Simulation summary

Pt4Si in P4/nmm by DFT (r2SCAN) → modulus of rigidity 71 GPa, Young's modulus of elasticity 194 GPa